Q: What does r²SCAN give for interstitial H near the interface of orthorhombic Hf0.5Zr0.5O2(100) on amorphous SiO2 (4.1 Å into the orthorhombic Hf0.5Zr0.5O2 from interface 2, bonded to 1 O at charge +1, bonded to 1 Hf + 2 Zr at charge -1, Fermi level at the VBM of orthorhombic Hf0.5Zr0.5O2, against H2 molecules) (remark: one site in one model; the H stays a proton, with its electrons on the stack's own atoms; not checked against measurements)?
A: The defect formation energy in charge state 0 is 2.53 eV.

Q: What does r²SCAN+rVV10//rev-vdW-DF2 give for an adsorbed H atom on the mixed Ni–Si termination of NiSi(111) in the presence of preadsorbed O (10.4 atoms nm⁻²) (1.16 nm² cell) (remark: the same calculation in rev-vdW-DF2 missed its lab check on clean surfaces; the surface itself rearranges; the layer rearranges into a lower form than its reference; the layer has a lower arrangement that the search missed; the search may have missed a lower arrangement of the layer; may include a further rebuilding of the surface)?
A: The formation energy referenced to gas-phase H₂ is -0.45 eV and the shift in adsorption energy vs. the clean surface (positive if weaker) is 0.30 eV.

Q: What does r²SCAN+rVV10//rev-vdW-DF2 give for SiCl2N(C(CH3)(NCH(CH3)2))(CH(CH3)2) adsorbed on Co/Si-terminated CoSi(100) (remark: the same calculation in rev-vdW-DF2 missed its lab check; the slab's lower magnetic state isn't used)?
A: The E_form relative to CH₄, NH₃, SiH₄, HCl and H₂ gases is 2.83 eV.

Q: What does RPBE//rev-vdW-DF2 give for BH₂(ads) on Mo(111) (remark: the same calculation in rev-vdW-DF2 missed its lab check)?
A: The ΔE_f [BH₃(g)/H₂(g) reference] is -2.10 eV.

Q: What does DD-PBE0 give for N_O in a-InGaZnO₄ (cooling rate 3 K/ps) (at an O site originally bonded to Ga at 1.84 Å, Ga at 1.86 Å, In at 2.20 Å, Fermi level at the conduction band minimum, against ½N2 and ½O2) (remark: a learned potential made the glass; not checked against measurements, and a related check on crystals missed; one site in one model)?
A: The formation energy in charge state -1 is 3.04 eV.

Q: What does HSE06 (relaxed in HSE06) give for chlorine interstitial defect in a-In-Ga-O, In/Ga = 1/5 (at a site where it rests at charge -1 as a chloride ion, with Cl bonded to In at 2.54 Å, Ga at 2.66 Å, Fermi level at the conduction band minimum, against ½Cl2) (remark: a learned potential made the glass; not checked against measurements; one site in one model)?
A: The formation energy in charge state -1 is -0.69 eV.

Task: estimate the RPBE//rev-vdW-DF2 result for AlCl4 adsorbed on Al-terminated γ-TiAl(110) (remark: the same calculation in rev-vdW-DF2 missed its lab check).
Answer: formation energy referenced to solid Al and gas-phase HCl and H₂ -4.78 eV

Task: estimate the RPBE//rev-vdW-DF2 result for Al(C₂H₅)₂ on Al/Rh-terminated RhAl(110) (remark: the same calculation in rev-vdW-DF2 missed its lab check).
Answer: formation energy referenced to solid Al and gas-phase CH₄ and H₂ 2.57 eV

Task: estimate the HSE06 (relaxed in HSE06) result for a single F-for-O substitution in an amorphous oxide with cation composition In:Ga:Zn = 2:1:1 (at an O site originally bonded to Ga at 1.86 Å, Ga at 1.88 Å, Zn at 2.10 Å, In at 2.14 Å, Fermi level at the conduction band minimum, against ½F2 and ½O2) (remark: a learned potential made the glass; not checked against measurements; one site in one model; includes a lasting rearrangement of the glass).
Answer: formation energy in charge state -1 2.84 eV

Task: estimate the optB88-vdW//rev-vdW-DF2 result for Ti(N(CH3)2)2(C2H4)Cl adsorbed on Al-terminated Al3Ti(110) (remark: the same calculation in rev-vdW-DF2 missed its lab check).
Answer: E_form (ref. Ti(s), CH₄(g), NH₃(g), HCl(g), H₂(g)) 1.10 eV

Q: What does RPBE//rev-vdW-DF2 give for CH3O adsorbed on Ir(211) (remark: the same calculation in rev-vdW-DF2 missed its lab check)?
A: The formation energy relative to CH₄(g), H₂O(g) and H₂(g) is 0.98 eV.

Q: What does r²SCAN+rVV10//rev-vdW-DF2 give for atomic oxygen adsorbed on Si-terminated Mo₅Si₃(110) (remark: the same calculation in rev-vdW-DF2 missed its lab check)?
A: The ΔE_f [H₂O(g)/H₂(g) reference] is -1.22 eV.

Q: What does r²SCAN give for N-doped amorphous Ga-Zn-O (one N_O, Ga:Zn = 1:2) (at an O site originally bonded to Zn at 1.96 Å, Zn at 1.97 Å, Zn at 1.99 Å, Zn at 2.00 Å, Fermi level at the conduction band minimum, against ½N2 and ½O2) (remark: a learned potential made the glass; not checked against measurements, and a related check on crystals missed; one site in one model)?
A: The formation energy in charge state -1 is 4.03 eV.

Q: What does optB88-vdW//rev-vdW-DF2 give for CCHCH(C)O(ads) on Ru(0001) (remark: the same calculation in rev-vdW-DF2 missed its lab check)?
A: The formation energy relative to CH₄(g), H₂O(g) and H₂(g) is 4.62 eV.

Q: What does optB88-vdW//rev-vdW-DF2 give for CH₃CH₂CH₂C on N/Ti-terminated TiN(100) (remark: the same calculation in rev-vdW-DF2 missed its lab check)?
A: The ΔE_f [CH₄(g)/H₂(g) reference] is 3.97 eV.

Q: What does HISS give for self-trapped holes (a peroxide at charge +2) in amorphous In-Zn oxide (In:Zn = 1:3) (on atoms within a few Å of an O site at the top of the valence band, originally bonded to Zn at 1.91 Å, Zn at 2.06 Å, Zn at 2.08 Å, In at 2.15 Å, Fermi level at the conduction band minimum, against the perfect film) (remark: a learned potential made the glass; not checked against measurements, and a related check on crystals missed; one site in one model)?
A: The formation energy in charge state +2 is 3.86 eV.

Task: estimate the rev-vdW-DF2 result for cyclo-C(CHC)CHCHCHCH adsorbed on Ni(111) (remark: this method missed its lab check).
Answer: ΔE_f [CH₄(g)/H₂(g) reference] 6.84 eV

Task: estimate the r²SCAN result for N-doped amorphous Ga-Zn-O (one N_O, Ga:Zn = 5:1) (at an O site originally bonded to Ga at 1.85 Å, Ga at 1.85 Å, Ga at 1.89 Å, Fermi level at the conduction band minimum, against ½N2 and ½O2) (remark: a learned potential made the glass; not checked against measurements, and a related check on crystals missed; one site in one model).
Answer: formation energy in charge state +1 5.28 eV and formation energy in charge state -1 3.22 eV

Q: What does DD-PBE0 give for interstitial molecular O₂ in amorphous indium zinc oxide (In:Zn = 2:1) (at a site beside a void where it rests at charge 0 as a triplet O2 molecule, with O bonded to no metal, and O bonded to no metal, Fermi level at the conduction band minimum, against O2 gas) (remark: a learned potential made the glass; not checked against measurements, and a related check on crystals missed; without dispersion; one site in one model)?
A: The formation energy in charge state 0 is 1.21 eV, the formation energy in charge state -1 is 0.16 eV and the formation energy in charge state -2 is -0.66 eV.

Task: estimate the r²SCAN result for Cl on O's site in amorphous In-Ga-Zn oxide (In:Ga:Zn = 2:3:1) (at an O site originally bonded to Ga at 1.94 Å, Ga at 2.06 Å, In at 2.23 Å, In at 2.37 Å, Fermi level at the conduction band minimum, against ½Cl2 and ½O2) (remark: a learned potential made the glass; not checked against measurements; one site in one model; in a larger cell the conduction band may take its electrons; includes a lasting rearrangement of the glass).
Answer: formation energy in charge state -1 2.46 eV

Task: estimate the RPBE//rev-vdW-DF2 result for Ta(HI)NI2 adsorbed on N-terminated ε-TaN(10-11) (remark: the same calculation in rev-vdW-DF2 missed its lab check; some starts fell apart, so it may be short-lived).
Answer: ΔE_form (ref. Ta(s), HI(g), NH₃(g), H₂(g)) -4.30 eV

Q: What does optB88-vdW//rev-vdW-DF2 give for cyclo[C(CH3)(SiCl)CHCHCHCH] adsorbed on Si-terminated PtSi(011) (axes b < a < c) (remark: the same calculation in rev-vdW-DF2 missed its lab check; the surface itself rearranges)?
A: The E_f (vs. CH₄(g), SiH₄(g), HCl(g), H₂(g)) is 3.80 eV.

Task: estimate the DD-PBE0 result for N on O's site in amorphous In-Ga oxide (In:Ga = 3:1) (at an O site originally bonded to In at 2.15 Å, In at 2.16 Å, In at 2.17 Å, In at 2.21 Å, Fermi level at the conduction band minimum, against ½N2 and ½O2) (remark: a learned potential made the glass; not checked against measurements, and a related check on crystals missed; one site in one model).
Answer: formation energy in charge state -1 3.55 eV

Q: What does optB88-vdW//rev-vdW-DF2 give for Zn(Me-amd) adsorbed on Rh(111) (Me-amd: N,N'-dimethylacetamidinate) (remark: the same calculation in rev-vdW-DF2 missed its lab check)?
A: The ΔE_form (ref. Zn(s), CH₄(g), NH₃(g), H₂(g)) is 2.50 eV.